Simulation summary

With DFT (r2SCAN), we obtain for ordered Ga0.25Al0.75Sb0.75As0.25 [Pmm2] a density of 4.436 g/cm³, a mean distance to the nearest neighbour of 2.571 Å, a lattice constant a of 4.283 Å, a lattice constant b of 8.567 Å, a lattice constant c of 6.028 Å and a mean distance from As to its 4 nearest neighbours of 2.509 Å.

Calculations on Al2Si2O7 [C2/m] with DFT-PBEsol yield a volume of 10 Å³ per atom.

Experimentally, unstrained ZrC (Fm-3m) has a zone-centre TO phonon of 13 THz (zone-centre optical mode, TO and LO not distinguished). With PET-OMAD-S (machine-learned potential), we obtain for rock-salt zirconium monocarbide [Fm-3m] (+1.5% biaxial strain in the (110) plane) (remark: without LO-TO splitting) a top optical phonon of 424 cm⁻¹.

With hybrid DFT (HSE06), we obtain for NaAgHgGeSSe3 [P1] (+2% biaxial strain in the (010) plane) a lattice constant a of 5.905 Å, a lattice constant b of 5.706 Å, a lattice constant c of 7.658 Å, a density of 5.138 g/cm³, a mean distance to the nearest neighbour of 2.441 Å and a shortest distance from S to its first shell of neighbours of 2.231 Å.

Calculations on europium disilicide (EuSi2) [P6/mmm] with PBEsol+U (remark: not the ground state) yield a net moment of 2.3 μB per atom.

With DFT-PBEsol, we obtain for IrAg7 [Fm-3m] (-1.5% biaxial strain in the (001) plane) a density of states within about 0.2 eV of the Fermi level of 0.402 states/eV per atom, an energy relative to the unstrained cell of 2.769 meV/atom and a mean in-plane stress, positive in tension of -1.952 GPa.

With SevenNet-l3i5 (machine-learned potential), we obtain for BaRu2O6 [P-31m] (remark: without LO-TO splitting) a top optical phonon of 594 cm⁻¹.

With TASK, we obtain for YScInGaN4 [Pm] a calculated band gap of 1.9 eV.